Computed values

| compound | symmetry | case | lab value | theory | remark | result |
|---|---|---|---|---|---|---|
| orthorhombic GaNi$_{2}$Ge$_{2}$(100) surface | No. 59 | 8.0 Å thick film | - | HSE06 hybrid DFT | - | density of states within about 0.2 eV of the Fermi level 0.264 states/eV per atom |
| Ti2Rh | I4/mmm | Mg substituting for Rh, 1 in 9 | - | SG4 | - | density of states within about 0.4 eV of the Fermi level 0.672 states/eV per atom |
| orthorhombic HgCu$_{2}$SiS$_{2}$Se$_{2}$(110) surface | No. 42 | 13.9 Å thick film | - | HSE06 hybrid DFT | - | electron affinity 5.28 eV |
| orthorhombic Al$_{4}$AuRu$_{3}$ | No. 47 | Pd-on-Ru substitution (14-fold site), sublattice concentration 1/12 | - | DFT (PBEsol) | - | substitution energy -0.27 eV |
| CoAuIn3 | P3m1 | neutral Co-on-In antisite (8-fold site), 30-atom cell | - | HSE06 hybrid DFT | - | spin polarisation near the Fermi level -27.69 %; net spin moment of the cell 8.527 μB; largest spin moment on one atom 1.998 μB |
| Ru2Co3 | Immm | (110) surface, 8.4 Å film | - | r2SCAN+rVV10 | - | net moment 1.24 μB/atom |
| rhombohedral Rh$_{2}$BaSb(11-20) surface | No. 166 | 4.5 Å thick film | - | HSE06 hybrid DFT | - | work function 3.54 eV |
| AlSnO3 | P-31m | (11-20) surface, 7.5 Å film | - | HISS | doubtful: a missing or small moment may come from starting with too little spin, or none | theoretical band gap 0.00 eV |
| trigonal Al$_{3}$AgNiPt(11-20) surface | No. 156 | 4.3 Å thick film | - | HSE06 hybrid DFT | doubtful | density of states within about 0.2 eV of the Fermi level 0.514 states/eV per atom |
| orthorhombic yttrium scandate (YScO$_{3}$) | No. 62 | - | YScO3 (amorphous): band gap 6.0 eV (film) | B3LYP | - | theoretical widest gap near the Fermi level 6.547 eV; theoretical gap between filled and empty levels 6.547 eV |
| tetragonal GaPd$_{2}$CaGe(100) surface | No. 129 | 4.2 Å thick film | - | vdW-DF-cx | doubtful: it includes the strain energy of another functional's geometry | surface energy 1.22 J/m2 |
| α-mercury sulfide | - | Se-on-Hg substitution, sublattice concentration 1/12 | - | r2SCAN+rVV10 | - | lattice constant c 9.760 Å; mean distance from the doped site to its 2 nearest neighbours 2.196 Å; change in volume per atom 4.736 % |
| monoclinic ordered Sn$_{0.25}$Ge$_{0.75}$S$_{0.5}$Te$_{0.5}$ | No. 6 | P-on-S substitution (5-fold site), sublattice concentration 1/8 | - | HSE06 hybrid DFT | - | theoretical widest gap near the Fermi level 0.374 eV; theoretical gap between filled and empty levels 0.000 eV |
| monoclinic InAgMgSe$_{3}$ | No. 8 | - | - | r2SCAN meta-GGA | - | theoretical smallest direct gap 0.690 eV |
| TiAgCuGa | F-43m | - | - | TM | - | density of states within about 0.4 eV of the Fermi level 0.542 states/eV per atom |
| MoPd12 | Im-3 | (001) surface, 7.3 Å film | - | MEAM (force field) | - | surface energy 1.43 J/m2 |